Ag6InF12 in R-3 | r2SCAN | μ_Ag: 0.32 Bohr magnetons
CuUCl6 in C2/m | r2SCAN+rVV10 | μ_Cu: -0.11 Bohr magnetons | μ_U: 1.19 Bohr magnetons
HfTa3Mn4 in P4/mmm | r2SCAN | μ_Hf: -0.03 Bohr magnetons
RaCe2Te3 in P-3m1 | r2SCAN+rVV10 | μ_Ce: 1.18 Bohr magnetons
Fe2CuAl in F-43m | r2SCAN | μ_Cu: 0.07 Bohr magnetons | μ_Al: -0.06 Bohr magnetons
FePd in P4/nmm | r2SCAN | μ_Fe: 3.19 Bohr magnetons | μ_Pd: 0.31 Bohr magnetons; vs observed: FePd (CuAu (L1_0) type, ordered, P4/mmm): ordered moment = 0.3 μB (for Pd, extrapolated to 0 K, neutron diffraction and magnetization); FePd (CuAu type, P4/mmm): ordered moment = 2.9 μB (for Fe, ordered state)
RbCaRu2O8 in P-3m1 | r2SCAN | μ_Ru: 0.58 Bohr magnetons
KLi2TiCl6 in P-1 | r2SCAN+U+rVV10 | μ_Ti: 0.84 Bohr magnetons
Ra2US6 in P42/nmc | r2SCAN+rVV10 | μ_U: 1.90 Bohr magnetons
V2Ru5SiB2 in P4/mbm | r2SCAN | μ_V: 0.74 Bohr magnetons
Cs3RbCd2F9 in P-3m1 | r2SCAN | μ_Cd: 0.11 Bohr magnetons
Cs2MnCl5 in I4mm | r2SCAN+U+rVV10 | μ_Mn: 3.72 Bohr magnetons
NbSe2 in P-6m2 | r2SCAN+rVV10 | μ_Nb: 0.55 Bohr magnetons
La2MnAl3 in R-3m | r2SCAN | μ_Mn: 3.98 Bohr magnetons | μ_Al: -0.05 Bohr magnetons
Fe2CoP in I-4 | r2SCAN | μ_Co: 1.33 Bohr magnetons | μ_P: -0.06 Bohr magnetons
ThMn12-type YCo12 | r2SCAN | μ_Y: -0.28 Bohr magnetons